| compound | system | method | remark | result |
|---|---|---|---|---|
| Ru(0001) with a terrace F density of 4.0 per nm² | etch step *RuOF2 + *F → RuOF3(g) (the Ru is an adatom, and takes F from the terrace), 1.01 nm^2 surface supercell | r²SCAN+rVV10 | other bonds change too | Ru-F distance at the transition state (a bond that the reaction forms) 2.44 Å; Ru-F distance at the transition state (a bond that the reaction breaks, shortest of 3) 1.99 Å; Ru-F distance at the transition state (a bond that the reaction breaks, longest of 3) 3.71 Å; lower bound on the transition state's imaginary frequency 110 cm-1 |
| a-Al2O3 surface covered with fluorine at 7.2 atoms/nm² | reaction F* + RuO4 → RuO4F* (bound by one of its O in the place of that F), simulation cell cross-section 1.11 nm² | r²SCAN+rVV10 | one patch of a glass that a learned potential made; the slab has a lower form | Ru-F distance at the transition state (a bond that the reaction forms) 2.47 Å; O-Al distance at the transition state (a bond that the reaction forms) 1.89 Å; F-Al distance at the transition state (a bond that the reaction breaks) 2.23 Å; lower bound on the transition state's imaginary frequency 127 cm-1; zero-point correction to the transition-state energy (relative to the separated reactants) 0.02 eV |